At the r2SCAN+rVV10 level, Ga-doped zinc-blende AlN (33.3% of cations replaced) (fully relaxed, single Al32Ga16N48 SQS) (remark: the same calculation in HSE06 missed its lab check) shows a theoretical band gap E_g (counting any defect levels) of 3.8 eV. At the DD-PBE0 level, nitrogen substituting for oxygen in amorphous InGaZnO4 generated with a cooling rate of 3 K/ps (original O-site coordination: Ga, Zn and In at 1.82, 1.91 and 2.07 Å, respectively) (remark: a learned potential made the glass; not checked against measurements, and a related check on crystals missed; a single hole may be bound too weakly; one site in one model) shows an effective correlation energy U_eff of 0.74 eV. At the ωB97M-V//PBE0-D3(BJ) level, the gas-phase reaction ZrEtCl3 → ZrEtCl2 + Cl (remark: not checked against measurements) shows an enthalpy of bond dissociation at 298 K of 492.1 kJ/mol, a reaction free energy at 298 K and 1 bar of 454 kJ/mol, a reaction free energy at 500 K and 1 bar of 427 kJ/mol and a reaction free energy at 700 K and 1 bar of 400 kJ/mol. According to LDA on r2SCAN+rVV10 geometries, a free-standing (100) film of 6 cation layers cut from body-centred tetragonal (P42/mnm) GaN (indexing cell 5.5 × 5.5 × 3.2 Å, surface cell 2×1, HF coverage per face: 2 per 35 Å²) (remark: not checked against measurements) has a γ_surf (mean of both faces, relative to the crystal and free HF at 0 K) of -0.7 J m⁻², an energy with respect to bulk wurtzite (P63mc) and gas-phase HF at 0 K of -8.1 meV per cation, an energy of the crystal that it was cut from relative to the bulk wurtzite (P63mc) phase of 124.9 meV per cation and an E_ads per HF on the clean slab (negative if exothermic) of -2.243 eV. According to PBE0-D3(BJ), the gas-phase reaction MoCp2H2 → MoCpH2 + Cp has a min. d(Mo-C) to the dissociating ligand, reactant structure of 2.227 Å, a r_max(Mo–C), leaving ligand, reactant of 2.317 Å, a total Mayer-Wiberg bond order to the leaving ligand of 1.72, a net charge on the dissociating ligand in the undissociated reactant from Bader analysis of -0.38 e and a non-ZPE-corrected dissociation energy to fragments in their unrelaxed geometries of 594 kJ/mol. According to r2SCAN ΔSCF on r2SCAN+rVV10 geometries, a C atom (bonded to 3 H and C; one of 2 alike) of intact adsorbed acetylacetone (enol) on bare Si(100), with buckled dimers (p(2×2)) (coverage 0.85 per nm²) (remark: at best metastable, as a reacted form is lower) has a binding energy E_b of the carbon 1s level with respect to the vacuum level of the surface without adsorbates (calibrated to one measured line) of 289.71 eV. According to r2SCAN+rVV10, the removal of one surface atom as GeF(g) on initially clean Ge(100)-p(2×2) with buckled dimers after adsorption of 6.3 F atoms per nm² (cell area 1.28 nm²) (remark: not checked against measurements; an upper bound) has an energy cost of removal at the easiest site found, with any ligands abstracted from the surface of 4.34 eV. According to r2SCAN+rVV10, one Mn atom on free-standing monolayer 1H-WS2 with two neighbouring empty S columns (at the transition state for passing through) has a perpendicular distance from the mid-plane of the sheet of 0.00 Å, an atoms-in-molecules (AIM) charge on Mn of 0.11 e, a Mn magnetic moment (Hirshfeld) of 2.00 Bohr magnetons, a net magnetic moment (spin) of 1 Bohr magnetons, a shortest Mn–W interatomic distance of 2.16 Å and a shortest Mn–S interatomic distance of 2.48 Å. According to DFT (LDA), a rutile TiO2 supercell (8 formula units) containing 1 oxygen vacancy and 2 Al substituting for Ti (most stable candidate in the search, +1% biaxially strained (100) layer with P1 symmetry, rutile prototype axes) (remark: the same calculation in r2SCAN+rVV10 missed its lab check; r2SCAN+rVV10 missed a lab check of how strain shifts anatase's soft mode; undoped rutile TiO2 comes out much too soft) has a wavenumber of the soft transverse optical phonon polarised along a of 270 cm^-1, a frequency of the soft mode polarized along b of 270 cm^-1, a polar soft-mode frequency ω_SM along c of 128 cm^-1, a soft-mode dielectric strength normalised to the sum over all polar phonons (E ∥ a) of 0.15, a soft-mode share of the b-axis lattice permittivity of 0.14 and a soft-mode fraction of the ionic dielectric constant along c of 0.29. According to LAK on r2SCAN geometries, a Ga atom (bonded to 4 O; 2.48 Å from the defect) at interstitial H (charge -1; as a hydroxyl; nearest metals Zn at 2.4 Å, Zn at 2.5 Å, Ga at 2.5 Å, Ga at 2.8 Å and In at 3.2 Å) in amorphous In-Ga-Zn oxide (In:Ga:Zn = 1:1:4) (remark: such values missed their lab check; a learned potential made the glass; it may ionize in a larger cell; metals trap two of the electrons, and in HSE06 such forms are almost never as stable as charge +1; includes a lasting rearrangement of the glass) has a ⁷¹Ga C_Q of 18.9 MHz. According to r2SCAN on r2SCAN+rVV10 geometries, a surface Ti atom (bonded to 5 N, and to O of the adsorbate; 0.1 Å above the adsorbate-free surface's top heavy atom) beside intact adsorbed NO on bare TiN(100) (coverage 0.86 per nm²) has a Bader effective charge of titanium in the ground state of 1.96 e and a Bader charge on Ti in the core-hole state, including the charge of the hole of 1.59 e. According to r2SCAN ΔSCF on r2SCAN+rVV10 geometries, a surface O atom (bonded to H, and to Si of the adsorbate; 1.8 Å above the adsorbate-free surface's top heavy atom) beside reacted SiH3Cl (split into ClSi (on Ir and O), 2 × H (on Ir) and OH (with O from the slab, with no bond to the surface)) on 0.25 ML O(fcc)/Ir(111)-(2×2) (coverage 0.98 × 10¹⁴ cm⁻²) (remark: its lab check passed, but had no case like this; other products may be lower) has an O 1s binding energy (referenced to the Fermi level, calibrated to one measured line) of 531.33 eV. At the r2SCAN+rVV10 level, SiCl4 on AlN(10-10) with each top-layer Al capped by one F and each top-layer N by one H (molecularly adsorbed at 1.08 per nm²) shows a surface deformation energy of 0.00 eV, a ΔE_def of the adsorbate of 0.01 eV, an interaction energy of the deformed adsorbate and surface of -0.48 eV, a nonlocal dispersion contribution to the adsorption energy of -0.31 eV, a change in zero-point energy upon adsorption of 0.01 eV and a largest harmonic wavenumber of the adsorbed species of 620 cm^-1. At the r2SCAN with semicore states level, a Zn atom (bonded to 5 O at 1.88 to 2.27 Å) in amorphous In-Ga-Zn oxide (In:Ga:Zn = 2:1:1) (defect-free, quenched sample 5) (remark: such values missed their lab check; a learned potential made the glass) shows a QCC C_Q for Zn-67 of -24.8 MHz. According to ωB97X-D3(BJ), SiCl(CH3)3 + HI → SiI(CH3)3 + HCl (gas-phase protonolysis) has a Δ_rS(298 K, 1 bar) of -1.3 J/(mol K) and a change in zero-point energy on reaction of 2.3 kJ/mol. According to r2SCAN+rVV10, Ni_3/h-BN monolayer (lowest in energy among the heaped or upright isomers) has a shortest Ni-Ni distance in the cluster of 2.23 Å, a d_min to surface N of 1.97 Å, a Σq_Bader over the cluster atoms of 0.22 e, a Σm_Hirshfeld over the cluster atoms (spin only) of 2.1 Bohr magnetons and a metal–support adhesion energy of the whole cluster, with the free cluster held in its adsorbed shape (positive if bound) of 1.92 eV. At the transition-state theory on r2SCAN+rVV10 level, the reaction OH* + Hacac → acac* + H2O (Hacac = acetylacetone (enol)) on amorphous SiO2 with 4.1 OH/nm² (supercell area 1.45 nm², p_gas = 10 Pa) (remark: this method missed its lab check on sticking probabilities; a higher saddle may lie on the way; one patch of a glass that a learned potential made; the slab has a lower form) shows a log10 of the net turnover frequency in s⁻¹ at 150 °C, neglecting competing reactions of -5.2, a log10 of the net turnover frequency in s⁻¹ at 250 °C, neglecting competing reactions of -4.6, a log10 of the net turnover frequency in s⁻¹ at 350 °C, neglecting competing reactions of -4.2 and a log10 of the net turnover frequency in s⁻¹ at 450 °C, neglecting competing reactions of -3.9. According to HSE06 on r2SCAN+rVV10 geometries, a 4-layer stack of H-MoTe2 in AbA BcB CaC AbA stacking (registry given bottom first, anions in caps, applied E_z = D/ε0 with z pointing up, frozen ions) (remark: not checked against measurements) has an area-normalized OOP electronic polarizability over ε_0 (slope of the potential step ΔV vs. applied field) of 25.01 Å. At the detailed balance with unit sticking on optB88-vdW//rev-vdW-DF2 level, MoOCl3* on Si-terminated Mo3Si(110) (remark: the same calculation in rev-vdW-DF2 missed its lab check on binding energies) shows a desorption rate constant at 200 °C, log10(k/s⁻¹) of -13.2, a desorption rate constant at 300 °C, log10(k/s⁻¹) of -7.4 and a desorption rate constant at 400 °C, log10(k/s⁻¹) of -3.4. According to DFT (LDA), wz-Al0.67Sc0.33N with a cation-site Ga concentration of 33.3% (fully relaxed, single Sc16Al16Ga16N48 SQS) (remark: the same calculation in r2SCAN+rVV10 missed its lab check) has an electromechanical coupling coefficient k_t² of 16.7 %. According to r2SCAN-D4//ωB97X-D3(BJ), the gas-phase dissociative electron attachment e⁻ + BCl(NMe2)2 → B(NMe2)2⁻ + Cl (remark: not checked against measurements) has an E_th (thermochemical, 0 K) of 5.30 eV. At the DFT (r2SCAN) level, B_i at the Σ3(111)[1-10] STGB in bcc W (uniaxial tensile strain along the GB normal at 0 K with fixed transverse dimensions, one boron atom per 0.17 nm² of GB, bicrystal of 30 sites, 4.5 Å wide at its narrowest, 14 Å between GBs) (remark: not checked against measurements; usually a few % past an instability) shows a highest normal stress reached in ideal tensile deformation of 44.8 GPa. At the DFT (r2SCAN) level, the hcp Ru(0001) / hcp Ru(0001) interface with 3.5 C atoms per nm² inserted (stack given from the bottom upwards, close-packed rows aligned) (remark: this method missed its lab check; an idealized interface) shows a minimum work of separation of 4.97 J m⁻². At the DD-RSH-CAM level, In on Zr's site in ZrSiO4 in I41/amd (remark: a lower state may be missing; a further charge may be stable; this method missed its lab check) shows a minimum stable charge state of -1 e.